First-principles data

compound, symmetry, case, functional, result
AlCu2Ag, "R3m, no. 160", at the lattice parameters of CoCu2Al, GGA-PBEsol, basal-plane ρλ 10.16 10⁻¹⁶ Ω m²; out-of-plane (c-axis) ρλ product 9.682 10⁻¹⁶ Ω m²
Rb2AgInCl6 double perovskite, Fm-3m, "-1.5% biaxial strain in the (001) plane, other dimensions held", r²SCAN, calculated Eg^dir 1.425 eV
AlBNP, "P-6m2, no. 187", -, revPBE+D3, calculated Eg^dir 0.812 eV
aluminium monoxycarbide, "P-6m2, no. 187", under an applied pressure of 9 GPa, r²SCAN, calculated bandgap 2.72 eV